* ordered GaTe0.5Se0.5 (space group P-3m1, trigonal), uniaxially strained by -1.5% along [1-100]: PBE+D3(BJ) mean transverse strain 0.341 %
* B20 RuSi, biaxially strained by -0.75% in the (001) plane: MACE-MPA-0 (machine-learned potential) energy relative to the unstrained cell 1.468 meV/atom, mean in-plane stress, positive in tension -2.412 GPa
* Ru2GeSi (space group Pmn21), +1% biaxial strain in the (001) plane: MACE-MPA-0 (machine-learned potential) volume 14.6 Å³/atom
* NiRu3 (space group Cmc2_1, orthorhombic), uniaxially strained by -3% along [001], zero transverse strain: DFT (PBE) density of states within about 0.2 eV of the Fermi level 1.031 states/eV per atom, energy relative to the unstrained cell 19.27 meV/atom, uniaxial stress, positive in tension -16.52 GPa